Compound; Space group; Case; Functional; Remark; Result
otherwise uncovered Si0.5Ge0.5(001)-2×1, commensurate with the silicon lattice at −2.0% strain; -; reaction Cl* + H* → HCl(g) (recombinative desorption) at neighbouring atoms of two dimers in one row (Si-Cl and Si-H), 2.36 nm² cell; transition-state theory on rev-vdW-DF2//r2SCAN+rVV10; "r2SCAN+rVV10 missed its lab check on barriers; one random arrangement of the alloy; the products lie above the transition state; the saddle may be that of another motion"; "log10 of the rate constant of crossing the barrier in s⁻¹ (400 °C) -1.3; log10 of the rate constant of crossing the barrier in s⁻¹ (600 °C) 2.3; log10 of the rate constant of crossing the barrier in s⁻¹ (800 °C) 4.6; log10 of the rate constant of crossing the barrier in s⁻¹ (1000 °C) 6.1"
o-Hf0.5Zr0.5O2(100)/a-SiO2 heterostructure; -; "O atom (bonded to 2 Hf at 2.03 to 2.17 Å and 1 Zr at 2.16 Å; 5.7 Å into the orthorhombic Hf0.5Zr0.5O2 from the interface) in a stack"; HSE06 ΔSCF; "atoms' shifts narrowly missed their lab check; one small model of the interface; the alloy is an ordered stand-in"; core-level O 1s binding-energy shift (relative to the mean line inside the orthorhombic Hf0.5Zr0.5O2) -0.23 eV
Ru(0001)-(2×2) with 0.25 ML of O in hcp sites; -; B atom (bonded to 4 H and B) of intact adsorbed B2H6, coverage 0.99 per nm²; RPBE ΔSCF on r2SCAN+rVV10 geometries; "its lab check passed, but had no case like this; at best metastable, as a reacted form is lower"; core-level B 1s binding energy (from the Fermi level, calibrated to one measured line) 189.52 eV
an extra F atom in amorphous Mo2C; -; in one cell, at the most stable site, with nearby atoms Mo 2.11, Mo 2.12, Mo 2.19, Mo 2.26 Å away, without zero-point energy; PBEsol on rescaled r2SCAN geometries; "not checked against measurements; a learned potential made the glass"; solution energy at the most stable site (per atom, from F2 gas) -1.79 eV
elementary step Si2Cl6* + * → SiCl2SiCl3* + Cl* on tetragonal MoSi2(112) with Si termination; -; -; harmonic transition-state theory on RPBE//rev-vdW-DF2; the saddle is mainly another motion than the bond's breaking; "log10 of the backward rate constant in s⁻¹ (300 °C, per site at unit coverages) -7.1; log10 of the reaction probability per collision from the gas (300 °C) -15.5"
amorphous InGaZnO4 of low density (5.53 g/cm³); -; "O atom (bonded to 1 In and 3 Zn; 2.49 Å from the defect) at interstitial H (charge -1; as H on metal; nearest metals Zn at 1.6 Å, Zn at 1.7 Å, In at 2.3 Å, Ga at 3.3 Å and Zn at 3.5 Å)"; HSE06 on r2SCAN geometries; "such values missed their lab check; a learned potential made the glass; usually not the lowest form at this charge"; quadrupole coupling C_Q of ¹⁷O -3.15 MHz
bare W(110); -; ordered monolayer of the sulfonic acid C4H10O3S (R-SO3H → RSO3* + ½ H2, R = butyl), 4.72 molecules per nm², 1 per cell; rev-vdW-DF2; "this kind of calculation missed its lab check; such tilts were far too large"; tilt of the tails from the surface normal 41 degrees
baddeleyite (zirconium dioxide); -; substitutional arsenic impurity at the zirconium site (As_Zr), charge +1, atom: Zr with 7 O at 2.04 to 2.32 Å, 3.9 Å from the defect; r2SCAN; -; "Bader charge of Zr (ground state) 2.67 e; change in the Bader charge of Zr (from the perfect crystal) 0.01 e"
non-crystalline In–Ga–Zn oxide with [In]:[Ga]:[Zn] = 5:1:3; -; O atom (bonded to 1 In, 1 Ga and 2 Zn at 1.85 to 2.30 Å), defect-free, quenched sample 2; LAK on r2SCAN geometries; "such values missed their lab check; a learned potential made the glass"; quadrupole coupling C_Q of ¹⁷O 3.82 MHz
amorphous In2O3; -; "In atom (neighbours O at 2.12, 2.13, 2.17, 2.19, 2.20 and 2.36 Å; nearest metal In at 3.22 Å; 3.09 Å from the defect) at interstitial H (charge +1; as a hydroxyl; nearest metals In at 2.5 Å, In at 2.6 Å, In at 2.9 Å, In at 3.1 Å and In at 3.3 Å)"; HSE06 ΔSCF on r2SCAN geometries; "not checked against measurements; a learned potential made the glass; the structure isn't a minimum in HSE06; without the cell's charged background, about 0.2 eV higher per unit of positive charge"; core-level In 3d binding-energy shift (relative to its element's mean in the defect-free film) 0.39 eV
(Ca, Si) co-doped layered hexagonal GaN with 8.33% Ca and 8.33% Si on the cation sites, layers held flat; -; stress-free, one quasi-random Ga40Ca4Si4N48 cell; r2SCAN+rVV10; not checked against measurements; energy relative to the wurtzite phase 429.1 meV per formula unit
GaN:Sc (8.33 cat%), layered hexagonal structure with the layers fixed flat; -; clamped to the wurtzite phase's (0001) plane at +3% biaxial strain, one quasi-random Ga44Sc4N48 cell; r2SCAN+rVV10; -; "mean Bader charge of Ga 1.70 e; mean Bader charge of Sc 1.90 e; mean Bader charge of N -1.72 e"
InN (indium(III) nitride); -; substitutional phosphorus impurity at the indium site (P_In), charge +2, no free-carrier scattering, 1e20 defects/cm³; HSE06 (partly with r2SCAN force constants) + T-matrix and Boltzmann transport; "the same calculation in r2SCAN missed its lab check on dopants that give free carriers; the defect's scattering is probably a little low"; "lattice thermal conductivity at 300 K (perpendicular to c) 59.3 W/(m K); lattice thermal conductivity at 300 K (along c) 61.9 W/(m K)"
single Ru adatom on Cu(111) with 0.25 ML Mg substituted into the top layer; -; -; r2SCAN+rVV10; "not checked against measurements; functionals disagree on its spin; the added element's arrangement is assumed"; "hopping diffusion barrier in the easiest direction 0.794 eV; barrier for exchange with a surface atom 0.877 eV"
Ge(110), with one H on each top Ge atom; -; etch step (*Ge)(*GeH)2GeH + HF(g) → (*GeH)2GeHF + *GeH (HF breaking the Ge-Ge back bond), 1.36 nm² cell; RPBE//r2SCAN+rVV10; not checked against measurements; "adsorption energy before reaction (negative if bound) 0.01 eV; reaction energy (from the separated reactants to the product) 0.35 eV"
Si(100)-(2×1), with one OH and one H on each dimer, and every OH on the same side of the row; -; reaction Si-H* + aniline → Si-NHPh* + H2, 1.18 nm² cell; r2SCAN+rVV10; not checked against measurements; "reaction energy (from the separated reactants to the adsorbed products) -0.39 eV; reaction energy (from the separated reactants to the separated products) -0.31 eV; reaction energy (from the separated reactants to the separated products, with the surface annealed) -0.50 eV; desorption energy of the gaseous product 0.08 eV"
argon–molybdenum neutral-atom pair in isolation; -; lowest electronic state found, positive if the Mo end is positive; scalar-relativistic r2SCAN; -; "dipole moment (1.2 Å apart) 0.60 D; dipole moment (1.3 Å apart) 0.68 D; dipole moment (1.4 Å apart) 0.52 D; dipole moment (1.5 Å apart) 0.28 D; dipole moment (1.6 Å apart) 0.01 D; dipole moment (1.8 Å apart) -0.50 D"
transition state of the gas-phase ligand exchange MoCp2Cl2 + AlH3 → MoHCp2Cl + AlH2Cl; -; singlet path; ωB97X-D3(BJ); -; "Mo-Cl distance (breaking bond) 3.17 Å; Mo-Cl Mayer bond order (breaking bond) 0.26; Al-H distance (breaking bond) 1.63 Å; Al-H Mayer bond order (breaking bond) 0.67; Mo-H distance (forming bond) 2.40 Å; Mo-H Mayer bond order (forming bond) 0.25"
SiH3CH3* → SiH2CH3* + H* on the Sc/Si-terminated ScSi(010) surface (lattice constants c < a < b); -; -; RPBE//rev-vdW-DF2; -; "activation barrier from the adsorbed reactant 0.23 eV; energy of the transition state relative to the gas-phase reactant -0.25 eV"
clean Co(0001); -; "bis(cyclopentadienyl)cobalt adsorbed on a full inhibitor layer of acetylacetone (enol) (bound by Hacac → C5H7O2* + ½ H2; 2.7 per nm²), less one molecule per cell,, 1.47 nm² cell"; rev-vdW-DF2//r2SCAN+rVV10; not checked against measurements; molecular adsorption energy (negative if bound) -1.19 eV
AbA-BcB-CaC-AbA stacked 4-layer MoSe2; -; sites lettered from the bottom, anions in capitals; rev-vdW-DF2 with spin-orbit coupling; not checked against measurements; "valence band maximum relative to the vacuum above (at Γ) -5.288 eV; share of the valence band maximum on layer 1 from the bottom 3 %; share of the valence band maximum on layer 2 from the bottom 24 %; share of the valence band maximum on layer 3 from the bottom 52 %; share of the valence band maximum on layer 4 from the bottom 21 %; conduction band minimum relative to the vacuum above (at 0.56 of the way from Γ to K) -4.387 eV"
clean Rh(111); -; O atom (bonded to S, and to Rh of the surface) of intact adsorbed SOCl2, coverage 1.01 per nm²; RPBE ΔSCF on r2SCAN+rVV10 geometries; at best metastable, as a reacted form is lower; core-level O 1s binding energy (from the Fermi level, calibrated to one measured line) 530.92 eV
an adatom of Na on free-standing monolayer 2H-WSe2; -; -; r2SCAN+rVV10; "depends on the cell's size; a carrier spreads over the cell; not checked against measurements"; binding energy of the free neutral atom to the sheet (positive if bound) 0.90 eV
gas-phase reaction PtMe2(tmeda) → PtMe2 + tmeda; -; tmeda: tetramethylethylenediamine; PBE0-D3(BJ); -; "Pt-N distance to the leaving ligand in the reactant 2.204 Å; total Wiberg-Mayer bond order to the leaving ligand 0.45; Bader charge on the leaving ligand in the reactant 0.26 e; electronic dissociation energy to unrelaxed fragments 252 kJ/mol"
an adlayer of (CH3)3CN on Mo(110); -; 1.75 nm² cell; rev-vdW-DF2; -; "work function (2.3 per nm²) 3.71 eV; mean Bader charge per adsorbate (2.3 per nm²) -0.95 e; work function (2.9 per nm²) 3.50 eV; mean Bader charge per adsorbate (2.9 per nm²) -0.95 e; work function (3.4 per nm²) 3.29 eV; mean Bader charge per adsorbate (3.4 per nm²) -0.96 e"
bare RuAl(110); -; "surface Ru atom (bonded to 6 Al and 4 Ru, and to Cl of the adsorbate; 0.1 Å above the adsorbate-free surface's top heavy atom) beside intact adsorbed SiH3Cl, coverage 1.00 per nm²"; r2SCAN+rVV10; at best metastable, as a reacted form is lower; "shortest bond length Ru-Al 2.58 Å; longest bond length Ru-Al 2.64 Å; shortest bond length Ru-Ru 3.00 Å; longest bond length Ru-Ru 3.06 Å; bond length Ru-Cl (to the adsorbate) 2.59 Å"
free-standing (211) slab of antipolar orthorhombic (Pbca) Hf0.5Zr0.5O2 with 5 cation layers; -; indexed on a 10.0 × 5.2 × 5.1 Å cell, Hf and Zr in alternate planes, bare; LDA on r2SCAN+rVV10 geometries; not checked against measurements; "surface energy (mean of both faces) 1.49 J/m2; energy relative to the bulk monoclinic (P21/c) phase 446.2 meV per cation; energy of the crystal that it was cut from relative to the bulk monoclinic (P21/c) phase 26.8 meV per cation; magnitude of the difference between its faces' vacuum levels 0.04 eV"
free-standing HfO2 slab (parent phase: tetragonal P42/nmc, orientation: (001), cation layers: 4); -; indexed on a 3.6 × 3.6 × 5.2 Å cell, bare; r2SCAN on r2SCAN+rVV10 geometries; "not checked against measurements; it may have no barrier to the lower form; only metastable"; "surface energy (mean of both faces) 1.47 J/m2; energy relative to the bulk monoclinic (P21/c) phase 730.9 meV per cation; magnitude of the difference between its faces' vacuum levels 0.00 eV"
LaNiIn; P-62m; r2SCAN structure; HSE06; -; "product ρλ of resistivity and mean free path (constant mean free path, along a) 23.9 ×10⁻¹⁶ Ω m²; product ρλ of resistivity and mean free path (constant mean free path, along c) 10.5 ×10⁻¹⁶ Ω m²; product ρλ of resistivity and mean free path (constant mean free path, from the conductivity's mean over directions) 16.7 ×10⁻¹⁶ Ω m²"
(110)-stacked superlattice of perovskite-structured SrTiO3 and LaScO3; -; 1 and 1 cation planes in turn, stress-free, space group P21, pseudocubic axes a ≤ b; PBEsol; "the same calculation in r2SCAN+rVV10 missed its lab check; the cell is polar, so this may be a frozen ferroelectric's response; omits the quantum motion that keeps real SrTiO3 non-polar"; "soft-mode frequency along a 93 cm-1; soft-mode frequency along b 147 cm-1; soft-mode frequency along c 141 cm-1; soft-mode share of the ionic permittivity along a 0.21; soft-mode share of the ionic permittivity along b 0.30; soft-mode share of the ionic permittivity along c 0.42"
dehydrated surface of amorphous SiO2 bearing strained, exposed Si centers and 1.4 free OH groups per square nanometer; -; "reaction MoCl5 → MoCl4* + Cl* at a full inhibitor layer of aniline (bound by aniline → C6H6N* + H*; 1.4 per nm²), 1.45 nm² cell, gas at 10 Pa"; transition-state theory on optB88-vdW//r2SCAN+rVV10; "not checked against measurements; one patch of a glass that a learned potential made; the slab has a lower form; with estimated vibrations"; "Arrhenius activation energy of the reaction from the adsorbed state (400 °C) 1.44 eV; log10 of the rate constant of the reaction from the adsorbed state in s⁻¹ (400 °C) 2.4; log10 of the reverse rate constant in s⁻¹ (400 °C) 4.2; log10 of the forward rate per site in s⁻¹, ignoring the reverse reaction (400 °C) -2.7"
rock-salt tantalum monocarbide; Fm-3m; substitutional vanadium impurity at the tantalum site; r2SCAN; not checked against measurements; isotropic principal value of the elastic dipole (positive if it expands the crystal) -5.4 eV